Computed values

monoclinic Gd2Si2O7(010) (P21/c, #14), 5.5-Å-thick slab by HISS → maximum spin magnetic moment on a single atom 6.900 μB
hexagonal RbZnP (P-6m2, #187), Te dopant on a P site, on 1 of 12 sublattice sites by PBEsol+D3(BJ) (remark: doubtful: it includes the strain energy of another functional's geometry) → ΔE_sub 0.39 eV